Simulation summary

Compound	Space group	Case	Theory	Remark	Substitution energy E_sub [eV]
PbTiO3	C2/c	Sb substituting for Pb (site 2 of 2), 1 in 8	DFT (LDA)	doubtful: it includes the strain energy of another functional's geometry	1.6
Ta₃WCo₈	P3m1	Hf-on-Ta substitution (Hf_Ta) (next to 12 Co, 1 Ta and 3 W), 1 in 9	SG4	doubtful: it includes the strain energy of another functional's geometry	-0.2
SrTcO₃	C2/m	Bi-on-Tc substitution (Bi_Tc), 1 in 6	DFT (LDA)	doubtful: it includes the strain energy of another functional's geometry	4.0
HfZrNb2Si2	I4mm	Ge substituting for Si (next to 4 Hf, 4 Nb and 1 Zr), 1 in 10	hybrid DFT (HSE06)	-	0.1
CaBiS₂Br	C2/m	Cl-on-S substitution (Cl_S) (4-fold site), 1 in 12	DFT-PBEsol	-	0.0
bridgmanite (MgSiO₃)	Pnma	C-on-O substitution (C_O) (4-fold site), 1 in 24	vdW-DF2	doubtful: it includes the strain energy of another functional's geometry	8.3
Hf₂PbC MAX phase	-	N-on-C substitution (N_C), 1 in 8	optB88-vdW	doubtful: it includes the strain energy of another functional's geometry	-1.2
In₅AlP₆	C2	Ge-on-P substitution (Ge_P) (site 3 of 3), 1 in 18	DFT-PBEsol	doubtful: it relaxed to a cell whose proportions differ from the given one's by over 8%	1.6